Simulation summary

[transition-state theory on r2SCAN+rVV10] Ru adatom on Ru(0001), ε_biax = +3% (remark: not checked against measurements): hopping rate per path in the easiest direction at 25 °C = 920 s⁻¹, hopping rate per path in the easiest direction at 100 °C = 77000 s⁻¹, hopping rate per path in the easiest direction at 250 °C = 1.2e+07 s⁻¹, hopping rate per path in the easiest direction at 400 °C = 2e+08 s⁻¹
[transition-state theory on r2SCAN+rVV10] single adatom of Mo on W(110) with one quarter of its top-layer sites taken by Sn (remark: not checked against measurements; the added element's arrangement is assumed): hopping rate per path in the easiest direction at 25 °C = 6.6e-19 s⁻¹, hopping rate per path in the easiest direction at 100 °C = 1e-12 s⁻¹, hopping rate per path in the easiest direction at 250 °C = 1.1e-05 s⁻¹, hopping rate per path in the easiest direction at 400 °C = 0.092 s⁻¹
[transition-state theory on PBEsol with r2SCAN+rVV10's prefactor] Ni adatom on Cu(100) (remark: the same calculation in r2SCAN+rVV10 missed its lab check on barriers): hopping rate per path in the easiest direction at 25 °C = 0.0095 s⁻¹, hopping rate per path in the easiest direction at 100 °C = 8.1 s⁻¹, hopping rate per path in the easiest direction at 250 °C = 18000 s⁻¹, hopping rate per path in the easiest direction at 400 °C = 1.3e+06 s⁻¹
[transition-state theory on r2SCAN+rVV10] single adatom of Ru on Mo(110) with one quarter of its top-layer sites taken by In (remark: not checked against measurements; the added element's arrangement is assumed): hopping rate per path in the easiest direction at 25 °C = 8.4e-15 s⁻¹, hopping rate per path in the easiest direction at 100 °C = 1.6e-09 s⁻¹, hopping rate per path in the easiest direction at 250 °C = 0.0017 s⁻¹, hopping rate per path in the easiest direction at 400 °C = 3.8 s⁻¹
[transition-state theory on PBEsol] a single Rh adatom on Rh(111) under 1.5% of biaxial tension (remark: not checked against measurements; functionals disagree on its spin): hopping rate per path in the easiest direction at 25 °C = 1.3e+09 s⁻¹, hopping rate per path in the easiest direction at 100 °C = 6e+09 s⁻¹, hopping rate per path in the easiest direction at 250 °C = 3.5e+10 s⁻¹, hopping rate per path in the easiest direction at 400 °C = 9.1e+10 s⁻¹
[transition-state theory on RPBE with r2SCAN+rVV10's prefactor] a single Mo adatom on Ta(110) under 1.5% of biaxial tension (remark: not checked against measurements): hopping rate per path in the easiest direction at 25 °C = 20 s⁻¹, hopping rate per path in the easiest direction at 100 °C = 3500 s⁻¹, hopping rate per path in the easiest direction at 250 °C = 1.3e+06 s⁻¹, hopping rate per path in the easiest direction at 400 °C = 3.3e+07 s⁻¹
[transition-state theory on r2SCAN+rVV10] single Co adatom on clean TiN(100) (remark: this method missed its lab check on barriers; functionals disagree on its spin): hopping rate per path in the easiest direction at 25 °C = 2.1e+08 s⁻¹, hopping rate per path in the easiest direction at 100 °C = 1.3e+09 s⁻¹, hopping rate per path in the easiest direction at 250 °C = 1e+10 s⁻¹, hopping rate per path in the easiest direction at 400 °C = 3.2e+10 s⁻¹